{"formula": "cubic Pd₂In₂O₇", "sg": "Fd3̄m, No. 227", "case": "conduction electrons", "xc": "r2SCAN + SOC", "remark": "The electrons are so heavy that they may hop rather than move in bands, which the calculation assumes", "Seebeck coefficient at 300 K (doping 1e+18 per cm³) [μV/K]": -796, "Seebeck coefficient at 300 K (doping 1e+19 per cm³) [μV/K]": -598, "Seebeck coefficient at 300 K (doping 1e+20 per cm³) [μV/K]": -401, "Seebeck coefficient at 300 K (doping 1e+21 per cm³) [μV/K]": -211}
{"formula": "hexagonal Ba₃Sb₂P", "sg": "P6̄2m, No. 189", "case": "p-type transport", "xc": "HSE06 + SOC", "Seebeck coefficient at 300 K (doping 1e+18 per cm³) [μV/K]": 431, "Seebeck coefficient at 300 K (doping 1e+19 per cm³) [μV/K]": 239, "Seebeck coefficient at 300 K (doping 1e+20 per cm³) [μV/K]": 87, "Seebeck coefficient at 300 K (doping 1e+21 per cm³) [μV/K]": 18}